formula, space group, system, method, ionization energy [eV]
Ba2In2O5, C2/c, "(10-1) surface, ending in In2O3 over Ba2O2, from the bulk band edges", HSE, 6.20
CoP3Si3, P21, "(100) face, a half layer of Si termination above P, from the bulk band edges", r²SCAN, 5.62
BaMg2O3, Immm, "(101) face, a half layer of Ba termination above O, from the bulk band edges", HSE, 3.90
CaGeO5Zr, P-1, "(10-2) face, O termination above O and O, from the bulk band edges", r²SCAN, 8.12
CaTa2O6, C2/m, "(001) surface, ending in half a plane of Ca over O, from the bulk band edges", HSE, 6.19
CaCu4O8Sr3, Pmmm, "(010) face, a half layer of Cu4O4 termination above Sr3CaO4, from the bulk band edges", HSE, 5.16
CaFeGe2O6, C2/c, "(010) face, 2 O termination above Ca, from the bulk band edges", r2SCAN+U, 5.06
perovskite potassium nickel trifluoride, -, "(210) face, NiF2 termination above KF, from the bulk band edges", HSE, 7.59
AgAsO5Sn, C2/c, "(11-1) face, Ag termination above O, from the bulk band edges", r²SCAN, 6.63
cesium tetrachloroaluminate (CsAlCl4), Pnma, "(001) face, Cl termination above Cl and CsCl2, from the bulk band edges", HSE, 8.71
silver zinc tin sulfide (Ag2ZnSnS4), I-42m, "(101) face, Ag termination above S, from the bulk band edges", HSE, 6.52
HfO4V, I41md, "(100) face, O termination above O and Hf2V2O4, from the bulk band edges", r2SCAN+U, 6.01